## MgHgPbSnTe4 (space group P2/m)
GGA-PBEsol results
mean atomic volume: 29.5 Å³/atom

## Al3Mo2Cu (space group P4/mmm), on the lattice of Ti3Mo2Cu
r²SCAN results
DOS near E_F (about ±0.2 eV): 0.831 states/eV per atom
elastic modulus C33: 99.55 GPa
elastic modulus C44: 75.71 GPa

## Zr2Ta2NbCo (space group C2/m)
MS1 results
DOS near E_F (about ±0.2 eV): 0.725 states/eV per atom

## Co1 Cu7 (space group Fm-3m, no. 225)
PBEsol+DMFT results
remark: not the ground state
highest long-lived on-site d-electron moment in the paramagnetic (PM) phase: 1.121 μB
maximum short-time (τ = 0) d-shell moment: 1.637 μB
quasiparticle mass enhancement factor m*/m_b: 2.809